First-principles data

Compound & Space group & System & Functional & Near-Fermi-level density of states (DOS, window half-width ≈ 0.2 eV) [states/eV per atom] \\
\hline
Hf₂TiSe₃Te₃ & P3m1, #156 & +3% strain applied along the [112̄0] axis & DFT (LDA) & 0.289 \\